Computed values

With r2SCAN, we obtain for TiHf2C2 (C2/m, No. 12) a formation energy of -0.87 eV per atom. With r²SCAN shifted to the HSE06 gap, we obtain for Cu2CdO3 (Pmmn) an index of refraction along a at a wavelength of 589 nm of 3.64, a refractive index n_b at 589 nm of 2.39 and a refractive index n in the crystallographic c direction at λ = 589 nm of 2.13. Calculations on MgTe6O13 (R-3, No. 148) with r2SCAN yield a CBM effective mass of 4.50 m_e. With HSE06, we obtain for chromium(II) bromide (C2/m, No. 12) a calculated smallest direct gap of 3.19 eV. With r2SCAN, we obtain for Cs3KCd2F9 (P-3m1) a g(E_F) of 0.27 per eV per atom. With r²SCAN shifted to the HSE06 gap with spin–orbit coupling, we obtain for Bi2Cu2HfO4Se2 (I4/mmm) a zero-frequency electronic refractive index of 3.32, a high-frequency dielectric constant of 11.0, a refractive index n (λ = 589 nm) of 3.78, an optical birefringence (λ → ∞) of 0.027, a birefringence Δn at 589 nm of 0.045 and a threshold energy for direct absorption of 1 per micrometer of 1.26 eV. Calculations on H14B12O12 (P21/c, No. 14) with r²SCAN+rVV10 yield a shortest H–O distance of 0.98 Å and a shortest B–O distance of 1.43 Å. Calculations on NpAuBaO6 (C2, No. 5) with r2SCAN yield a m*_DOS (electrons) of 19 m_e, an effective density of states in the conduction band at 300 K of 2.1e+21 cm^-3, an energy offset of the second conduction band from the first of 0.42 eV, a hole effective mass of 3.6 m_e, a hole density-of-states effective mass of 5.5 m_e and a VB effective density of states at 300 K of 3.3e+20 cm^-3. With r2SCAN, we obtain for GaVZr (Pnma, No. 62) a product of resistivity and electron mean free path along the least favourable axis of 40.1 ×10⁻¹⁶ Ω m². Calculations on Sn2In3Mg2 (P-1, No. 2) with r2SCAN yield an unscreened plasma energy of the conduction electrons of 7.25 eV, a lowest principal unscreened plasma frequency of 6.75 eV, an energy of the lowest plasmon mode of 11.95 eV, a −ε′/ε″ (633 nm) of 1.5, an opaque-surface solar absorptance α_sol of 14 % and a T_vis of a 10 nm film of 12 %. Calculations on AgYSi (P21/m, No. 11) with HSE06 yield a calculated bandgap energy of 0.00 eV. Calculations on RuCeGe3 (Pm-3n, No. 223) with r2SCAN yield an average volume per atom of 18.5 Å³/atom.